First-principles data

Q: What does PBE0-D3(BJ)//ωB97X-D3(BJ) give for the gas-phase reaction Si(CH3)3(NHSi(CH3)3) + C6H5OH → Si(CH3)3(OC6H5) + Si(CH3)3(NH2) (second reactant: a molecular model of a phenolic hydroxyl; surface modeled: an oxidised carbon mask, or a resist) (remark: not checked against measurements)?
A: The reaction enthalpy ΔHr (298 K) is -29.8 kJ mol⁻¹.

Q: What does rev-vdW-DF2//PBE0-D3(BJ) give for the gas-phase reaction Rh(CH2CHCH2)3 → Rh(CH2CHCH2)2 + CH2CHCH2 (remark: not checked against measurements)?
A: The heat of reaction, ΔH, at 298 K is 233.7 kJ mol⁻¹.

Q: What does ωB97M(2)//PBE0-D3(BJ) give for the gas-phase reaction SeCl2 + H2O → SeCl(OH) + HCl (remark: not checked against measurements)?
A: The ΔrH(298 K) is 30.8 kJ mol⁻¹.

Q: What does r²SCAN-D4//PBE0-D3(BJ) give for the gas-phase reaction La(NEt2)3 + H2O → La(NEt2)2(OH) + HNEt2 (remark: not checked against measurements)?
A: The ΔrH(298 K) is -72.2 kJ mol⁻¹.